DFT results

| formula | space group | case | theory | remark | result |
|---|---|---|---|---|---|
| amorphous 2:3:1 indium-gallium-zinc oxide | - | Ga atom (bonded to 4 O; to 5 O without the defect; 2.40 Å from the defect) at an O vacancy holding one H (charge +1; as H on metal; the missing O was bonded to 3 In and 1 Ga; nearest metals In at 2.3 Å, In at 2.4 Å, Ga at 2.4 Å, In at 2.5 Å and Ga at 2.8 Å) | r²SCAN | not checked against measurements; a learned potential made the glass; without the cell's charged background, about 0.2 eV higher per unit of positive charge; with the core hole its sign may differ | Ga 1s binding energy shift in the initial-state approximation, relative to the Ga mean in the pristine film 0.28 eV; change in the atom's initial-state Ga 1s binding energy on introducing the defect 0.36 eV |
| Si(100)-2×1 fully covered by Br-Si-Si-Br dimers | - | recoil ejection of Si from the surface, kick along the outward normal to Si, 4 Si-Si bonds to the surface, 3.31 Å below the highest atom, 1.18 nm² cell at 0 K | r²SCAN molecular dynamics | this method missed its lab check on differences between elements' cohesive energies; it probably has to squeeze past another atom; a weaker kick sends it skimming sideways, and might free it in the end | min. recoil energy required for ejection 17.1 eV; recoil threshold energy normalised by the frozen-atom removal energy 1.93 |
| amorphous 3:2:1 indium-gallium-zinc oxide | - | Ga atom (bonded to 5 O at 1.84 to 2.19 Å), pristine structure from quench run 6 | r²SCAN | such values missed their lab check; a learned potential made the glass | NQCC C_Q for Ga-71 -24.1 MHz; asymmetry parameter η of the electric field gradient tensor 0.79 |
| amorphous 1:4:1 indium-gallium-zinc oxide | - | O atom (bonded to 1 In, 1 Ga and 1 Zn; 2.89 Å from the defect) at an O vacancy (charge 0; the missing O was bonded to 1 In, 1 Ga and 2 Zn; nearest metals Zn at 1.7 Å, In at 1.7 Å, Zn at 1.8 Å, Ga at 2.4 Å and Ga at 3.6 Å) | r²SCAN | not checked against measurements; a learned potential made the glass; with the core hole its sign may differ | O 1s binding energy shift in the initial-state approximation, relative to the O mean in the pristine film 0.10 eV; change in the atom's initial-state O 1s binding energy on introducing the defect 0.07 eV |
| amorphous Ga<sub>2</sub>O<sub>3</sub> | - | O atom (bonded to 3 Ga at 1.88 to 1.91 Å), pristine structure from quench run 5 | r²SCAN | such values missed their lab check; a learned potential made the glass | ¹⁷O quadrupolar coupling constant C_Q 4.61 MHz; asymmetry parameter η of the electric field gradient tensor 0.76 |
| aqueous SiF<sub>3</sub>-OSi(OH)<sub>3</sub> + HF<sub>2</sub>⁻ reaction (Si–O cleavage, SiO<sub>2</sub> cluster model) | - | no added explicit water, 1 mol L⁻¹ etchant, associative reaction path | ωB97M-V/C-PCM//B3LYP-D4 | this method missed its lab check; with so few waters the separated reactants lie too high, so the etchant seems too reactive | relative free energy of the product complex (PC) at 25 °C, with the sum of the isolated reactants set to zero -45.8 kJ/mol |
| bare MgO(100) surface | - | O atom (bonded to H and C, and to Mg of the surface; donating an H bond to O) of intact adsorbed iPrOH, adsorption density 0.71 nm⁻² | r²SCAN ΔSCF on r²SCAN+rVV10 geometries | - | O 1s binding energy (referenced to the vacuum level of the adsorbate-free surface, calibrated to one measured line) 537.13 eV; XPS chemical shift of O 1s from the substrate component 3.26 eV; initial-state term of ΔE<sub>B</sub>(O 1s) relative to the substrate line 2.46 eV; relaxation contribution to the O 1s chemical shift with respect to the substrate peak 0.80 eV |
| Cl-covered ZrN(100) at a coverage of 19.1 Cl atoms/nm², starting from the clean surface | - | surface area of 0.84 nm² per cell | r²SCAN+rVV10 | a rebuilt layer, which a real surface needn't reach; its electronic state is in doubt; the slab may be too thin | mean Bader charge of lifted surface Zr bonded to 3 Cl from the added atoms, before modification 1.95 e; post-modification mean Bader charge, lifted surface Zr bonded to 3 added Cl 2.31 e; average length on the unmodified surface of the back bonds to N that stay intact, for surface Zr later lifted and bonded to 3 added Cl 2.282 Å; average post-modification Zr–N bond distance over the unbroken backbonds of lifted surface Zr coordinated to 3 added Cl 2.107 Å |
| amorphous Ga-Zn oxide (Ga:Zn = 5:1) | - | O atom (bonded to 3 Ga; 2.85 Å from the defect) at an O vacancy (charge 0; the missing O was bonded to 3 Ga; nearest metals Ga at 1.4 Å, Ga at 1.6 Å, Ga at 2.0 Å, Ga at 2.8 Å and Zn at 3.1 Å) | r²SCAN | not checked against measurements; a learned potential made the glass; with the core hole its sign may differ | O 1s binding energy shift in the initial-state approximation, relative to the O mean in the pristine film -0.10 eV; change in the atom's initial-state O 1s binding energy on introducing the defect -0.01 eV |
| titanium nitride | Fm-3m | random substitution of nitrogen by fluorine, 24% of N sites, equivalent to 12.0 per 100 total lattice sites | PBEsol | - | typical d<sub>NN</sub>(F–F) 2.51 Å; typical nearest-neighbor distance from F to N 2.82 Å; typical nearest-neighbor distance from F to Ti 2.15 Å; typical d<sub>NN</sub>(N–N) 2.97 Å; typical nearest-neighbor distance from N to Ti 1.99 Å; typical d<sub>NN</sub>(Ti–Ti) 2.76 Å |
| clean Ru(0001) surface | - | band of the antisymmetric C-H stretch of CH3 bonded to three Ru (one mode per cell) at the reacting site after the step AlMe2(OiPr) → AlMe(OiPr)* + Me*, in-plane cell area of 1.0 nm² | rev-vdW-DF2 | not checked against measurements; the product may have lower forms | IR intensity per cell from the dynamic dipole normal to the surface 0.0 km/mol |
| amorphous GeSe2 | - | one HCl molecule, at one cell's lowest site, centred 3.35 Å from the nearest atom of the undisturbed glass, closest contact H to Se 2.35 Å | PBE0-D3(BJ) on r²SCAN+rVV10 geometries | not checked against measurements; a learned potential made the glass | dissolution energy (referenced to the free gas, negative if favorable) -0.39 eV |
| gaseous Si(OMe)3(Me-amd) | - | name: (N,N'-dimethylacetamidinato)trimethoxysilane | ωB97X-D3(BJ) | - | min. Si-O distance (centre to ligand) 1.625 Å; longest Si–O distance from the central atom to a ligand 1.642 Å; min. Si-N distance (centre to ligand) 1.748 Å; longest Si–N distance from the central atom to a ligand 2.699 Å; θ_N-Si-N 56 deg; N-Si-O bond angle (min.) 85 deg |
| a-InGaZnO<sub>4</sub> (6.9 OH/nm²) | - | band of the bend of OH bonded to Ga and In (mixed with the bend of OH bonded to two Zn; the lower in wavenumber of 2 such; one mode per cell) at the reacting site before the step O-SiH3* + H2O → O-SiH2(OH)* + H2 (earlier: SiH3(NiPr2) binds at O-H and loses NiPr2 as HNiPr2), in-plane cell area of 1.2 nm² | PBEsol | not checked against measurements; one small patch, and a learned potential made the glass | IR intensity per cell from the dynamic dipole normal to the surface 0.3 km/mol |
| SiO<sub>2</sub> over Si<sub>3</sub>N<sub>4</sub> | - | N atom (bonded to 1 N at 1.45 Å and 2 Si at 1.69 to 1.73 Å; 2.6 Å from the defect's centre; 5.2 Å into the amorphous Si3N4 from the interface) at interstitial O (charge 0; 2.9 Å into the amorphous Si3N4 from the interface) in a stack | PBEsol ΔSCF on HSE06 geometries | atoms' shifts narrowly missed their lab check; one small model of the interface; atoms move off their sites | N 1s core-level shift with respect to the mean binding energy in the interior of a-Si<sub>3</sub>N<sub>4</sub> without the defect 1.17 eV; N 1s core-level shift in the initial-state approximation, relative to the average for atoms inside the amorphous Si<sub>3</sub>N<sub>4</sub> in the absence of the defect 1.00 eV; final-state contribution to the N 1s core-level shift relative to the mean line inside defect-free amorphous Si<sub>3</sub>N<sub>4</sub> 0.17 eV |
| additional silver atom in the amorphous Al<sub>2</sub>O<sub>3</sub> matrix | - | ground-state site in each structural model, averaged over models | r²SCAN+rVV10 on r²SCAN geometries | not checked against measurements; a learned potential made the glass | (1+/2+) defect level above the top of the valence band 0.21 eV; (1−/1+) defect level above the top of the valence band 3.17 eV |
| bare NiO(100) surface | - | ligand transfer O* + SOCl2 → O-SOCl* + Cl*, which hands Cl to a top Ni atom (originally bonded to 5 O), surface area of 1.38 nm² per cell | RPBE//r²SCAN+rVV10 | not checked against measurements; a higher saddle may lie on the way; a surface atom is also pulled from its site; the saddle covers only a later part of the step; the saddle may be that of another motion | forward activation barrier starting from the adsorbed reactant 0.56 eV |
| diamond (carbon) | - | complex formed by substitutional B and substitutional Si (B<sub>C</sub>–Si<sub>C</sub>), charge 0, spin 1/2, about C3v symmetry, nucleus: C with 4 C at 1.53 to 1.54 Å, 3.71 Å from the atom with the most spin, mean of 3 alike | r²SCAN on HSE06 geometries | in a test radical the isotropic part was over 25% off the all-electron value | A<sub>iso</sub>(¹³C) 8.82 MHz; b(¹³C) (where A∥ = a + 2b) 2.01 MHz |
| vacant O site near the interface of orthorhombic-phase HfO<sub>2</sub>(100) on amorphous SiO<sub>2</sub> | - | distance to interface 1 = 0.6 Å, in a-SiO<sub>2</sub>, nearest neighbors 1 × Hf, 1 × Si | HISS | one site in one model; the same calculation in HSE06 missed its lab check | defect effective U parameter centered on charge state +1 -1.27 eV; defect effective U parameter centered on charge state 0 2.84 eV |
| baddeleyite (zirconia) | - | Ga at the Zr position (Ga<sub>Zr</sub>), spin-polarized, total moment 2 μB at charge state +1 and 1 μB at charge state 0, not the lowest-energy structure but a metastable one at charge state 0 | HSE06 | the same atoms are lower as another defect; the host also self-traps holes; such energies were too low in their lab check | vertical valence-band-to-defect transition energy, initial charge +1 2.04 eV |
| hexagonal lanthanum oxide | P-3m1 | complex formed by Si at the La position and the H interstitial (Si<sub>La</sub>–H<sub>i</sub>), charge +1, spin 1/2, about C1 symmetry, nucleus: La with 7 O at 2.34 to 2.75 Å, 6.74 Å from the atom with the most spin | PBEsol on HSE06 geometries | this charge is never the stable one; probably depends on the cell's size | ∫(ρ↑ − ρ↓) dV over the atom's Voronoi cell 0.008 electrons |
| NH<sub>3</sub>-facilitated splitting of the Si–N linkage of Si(NH<sub>2</sub>)(OH)<sub>2</sub>-NHSiH<sub>3</sub> (a molecular model of silicon nitride) by water in aqueous media | - | microsolvated by 3 extra waters, 1 mol/L etchant, associative route | ωB97M-V/C-PCM//B3LYP-D4 | this method missed its lab check | relative Gibbs energy of the pre-reactive complex (25 °C, separated reactants as zero) 30.0 kJ/mol; Gibbs energy of activation for TS1 measured from the separated reactants (Si-O formation and H transfer, 25 °C) 60.4 kJ/mol; ΔG of the first intermediate (adduct) vs. separated reactants at 25 °C 35.1 kJ/mol; Gibbs energy ΔG of the 2nd intermediate (addition complex) relative to the infinitely separated reactants at 25 °C 7.9 kJ/mol; G(TS3, H transfer) − G(isolated reactants) at 25 °C 46.4 kJ/mol; free energy of adduct intermediate IM3 with respect to the isolated reactants at 25 °C 40.1 kJ/mol |
| (001)-oriented SnF<sub>4</sub> surface | - | reaction Sn(C2H5)* + 3 F* → Sn vacancy + SnF3(C2H5)(g) at a top Sn atom (originally bonded to 6 F), surface area of 1.65 nm² per cell | RPBE//r²SCAN+rVV10 | not checked against measurements | desorption energy (E<sub>des</sub>) of the etch product 1.52 eV |
| wurtzite aluminum nitride | - | complex formed by Mg at the Al position and the H interstitial (Mg<sub>Al</sub>–H<sub>i</sub>), spin-polarized, total moment 0 μB at charge state 0 and 1 μB at charge state -1, not the lowest-energy structure but a metastable one at charge state -1 | r²SCAN | one charge is never the lowest (negative U); one vibration describes it poorly; from an extrapolated curve; such values missed their lab check | Huang–Rhys factor S for relaxation in charge state -1 from the geometry of charge state 0 29 |